DFT results

r2SCAN run on GaInAsSb (P3m1), -0.75% biaxial strain in the (0001) plane finished: energy relative to the unstrained cell = 1.224 meV/atom, mean in-plane stress, positive in tension = -0.915 GPa